DFT results

We ran CCSD(T)//ωB97X-D3(BJ) on gaseous CoF2(NH2) (name: amidodifluorocobalt) (remark: not checked against measurements; a structure keeps a stray imaginary mode; not a one-electron transition, so may not be a spectrum's first strong band) and found that its first VDE of the corresponding monoanion is 3.49 eV.